r2SCAN gives LaMgNiZn$_{2}$ [Imm2] a formation energy per atom of -0.3 eV atom⁻¹.

r2SCAN predicts that Pa$_{2}$O$_{2}$Se [P$\bar{3}$m1] has a resistivity–mean free path product along the worst axis of 31.0 ×10⁻¹⁶ Ω m².

r2SCAN predicts that PdCu$_{4}$ [P4$_{2}$/m] has a plasma frequency of 6.28 eV, a √⟨v_F²⟩ of 7.84 ×10⁵ m/s, a product of resistivity and mean free path of 10.2 ×10⁻¹⁶ Ω m², a minimum plasma frequency of 6.03 eV, a maximum plasma frequency of 6.74 eV and a ρλ along the most favorable axis of 9.02 ×10⁻¹⁶ Ω m².

r2SCAN + SOC predicts that monoclinic double perovskite Sr$_{2}$InNbO$_{6}$ has a spin splitting of the valence band of 0.00 meV, a k-linear spin-splitting coefficient of the valence band of 0.00 eV Å, a conduction-band spin splitting of 0.00 meV and a spin-splitting coefficient α for conduction electrons of 0.00 eV Å.